Calculated properties

compound & case & theory & remark & energy relative to the polar Pca21 phase [meV per formula unit] \\
\hline
m-phase Hf$_{0.5}$Zr$_{0.5}$O$_{2}$ (P21/c) containing strontium at 3.12% and tungsten at 3.12% of all cations & zero pressure, one Hf$_{15}$Zr$_{15}$SrWO$_{64}$ SQS & HSE06 on r2SCAN+rVV10 geometries & not checked against measurements & -52.4 \\